Ti5In2Sb in I4/mmm, (100) surface, 4.1 Å film by HSE06 hybrid DFT => calculated band-gap energy 0.00 eV
ZrCoNiZn in F-43m, neutral Ni-on-Co antisite, 32-atom cell, from the pure elements by r2SCAN meta-GGA (remark: doubtful: it includes the strain energy of another functional's geometry) => ΔEf -1.99 eV